Computed values

| Formula | Space group | System | Functional | Remark | Result |
|---|---|---|---|---|---|
| wurtzite AlN | P63mc | Ge on Al's site, in its lowest form at each charge | hybrid DFT (HSE06) | not checked against measurements | CTL (+1/-1) referenced to the valence band edge, cell volume changed hydrostatically by -1.5% 4.859 eV; CTL (+1/-1) referenced to the valence band edge, cell volume changed hydrostatically by +1.5% 4.690 eV; CTL (+1/-1) referenced to the valence band edge, -2% in-plane biaxial strain on (001) 4.995 eV; CTL (+1/-1) referenced to the valence band edge, +2% in-plane biaxial strain on (001) 4.516 eV; defect level E(+1/-1) − E_v, uniaxially stressed along [100] to -1% strain 4.819 eV; defect level E(+1/-1) − E_v, uniaxially stressed along [100] to +1% strain 4.728 eV |
| 4H-CSi | - | O(C) defect, ground-state configuration in each charge state | hybrid DFT (HSE06) | not checked against measurements | CTL (+2/+1) referenced to the valence band edge, cell volume changed hydrostatically by -1.5% 2.124 eV; CTL (+2/+1) referenced to the valence band edge, cell volume changed hydrostatically by +1.5% 2.007 eV; CTL (+2/+1) referenced to the valence band edge, +2% in-plane biaxial strain on (001) 1.764 eV; CTL (+2/+1) from the valence band edge at -1% strain, [100] uniaxial loading, most favourable orientation 1.974 eV; CTL (+2/+1) from the valence band edge at +1% strain, [100] uniaxial loading, most favourable orientation 1.951 eV |
| o-HfO2 | Pca21 | Ta(Hf) defect, ground-state configuration in each charge state | hybrid DFT (HSE06) | the supercell may bias an open shell's anisotropy; not checked against measurements | CTL (0/-1) referenced to the valence band edge, cell volume changed hydrostatically by -1.5% 5.229 eV; CTL (0/-1) referenced to the valence band edge, cell volume changed hydrostatically by +1.5% 5.096 eV; CTL (0/-1) referenced to the valence band edge, -2% in-plane biaxial strain on (001) 5.254 eV; CTL (0/-1) referenced to the valence band edge, +2% in-plane biaxial strain on (001) 5.090 eV; defect level E(0/-1) − E_v, uniaxially stressed along [100] to -1% strain 5.156 eV; defect level E(0/-1) − E_v, uniaxially stressed along [100] to +1% strain 5.176 eV |
| alpha-quartz O2Si | P3221 | Au(i) defect, ground-state configuration in each charge state | hybrid DFT (HSE06) | a doubtful state; not checked against measurements | CTL (+1/-1) referenced to the valence band edge, cell volume changed hydrostatically by -1.5% 4.698 eV; CTL (+1/-1) referenced to the valence band edge, cell volume changed hydrostatically by +1.5% 4.611 eV; CTL (+1/-1) referenced to the valence band edge, -2% in-plane biaxial strain on (001) 4.806 eV; CTL (+1/-1) from the valence band edge at -1% strain, [100] uniaxial loading, most favourable orientation 4.699 eV; CTL (+1/-1) from the valence band edge at +1% strain, [100] uniaxial loading, most favourable orientation 4.601 eV |
| MgO | Fm-3m | F on O's site next to N on O's site, in its lowest form at each charge | hybrid DFT (HSE06) | the supercell may bias an open shell's anisotropy; not checked against measurements | CTL (+1/0) referenced to the valence band edge, cell volume changed hydrostatically by -1.5% 1.993 eV; CTL (+1/0) referenced to the valence band edge, cell volume changed hydrostatically by +1.5% 1.984 eV; thermodynamic transition level +1/0 above the valence band edge for -2% biaxial strain on (001), in the most stable defect orientation 1.952 eV; thermodynamic transition level +1/0 above the valence band edge for +2% biaxial strain on (001), in the most stable defect orientation 1.957 eV; CTL (+1/0) from the valence band edge at -1% strain, [110] uniaxial loading, most favourable orientation 1.980 eV; CTL (+1/0) from the valence band edge at +1% strain, [110] uniaxial loading, most favourable orientation 1.968 eV |
| diamond cubic Si | Fd-3m | Pt on Si's site, in its lowest form at each charge | hybrid DFT (HSE06) | the spin is unsure | CTL (0/-1) referenced to the valence band edge, cell volume changed hydrostatically by -1.5% 0.905 eV; CTL (0/-1) referenced to the valence band edge, cell volume changed hydrostatically by +1.5% 0.901 eV; thermodynamic transition level 0/-1 above the valence band edge for +2% biaxial strain on (001), in the most stable defect orientation 0.654 eV; CTL (0/-1) from the valence band edge at -1% strain, [110] uniaxial loading, most favourable orientation 0.840 eV; CTL (0/-1) from the valence band edge at +1% strain, [110] uniaxial loading, most favourable orientation 0.864 eV |
| GaN | - | P(N)-N(i), ground-state configuration in each charge state | hybrid DFT (HSE06) | not checked against measurements | CTL (+1/0) referenced to the valence band edge, cell volume changed hydrostatically by -1.5% 1.950 eV; CTL (+1/0) referenced to the valence band edge, cell volume changed hydrostatically by +1.5% 1.815 eV; CTL (+1/0) referenced to the valence band edge, -2% in-plane biaxial strain on (001) 1.871 eV; CTL (+1/0) referenced to the valence band edge, +2% in-plane biaxial strain on (001) 1.814 eV; CTL (+1/0) from the valence band edge at -1% strain, [100] uniaxial loading, most favourable orientation 1.832 eV; CTL (+1/0) from the valence band edge at +1% strain, [100] uniaxial loading, most favourable orientation 1.870 eV |
| GaInO4Zn | P2/m | Va(In) defect, cation-ordered structure, lowest-energy configuration for each charge state | hybrid DFT (HSE06) | the supercell may bias an open shell's anisotropy; not checked against measurements | CTL (-2/-3) referenced to the valence band edge, cell volume changed hydrostatically by -1.5% 1.490 eV; CTL (-2/-3) referenced to the valence band edge, cell volume changed hydrostatically by +1.5% 1.500 eV; CTL (-2/-3) referenced to the valence band edge, +2% in-plane biaxial strain on (001) 1.434 eV; defect level E(-2/-3) − E_v, uniaxially stressed along [100] to -1% strain 1.509 eV; defect level E(-2/-3) − E_v, uniaxially stressed along [100] to +1% strain 1.481 eV |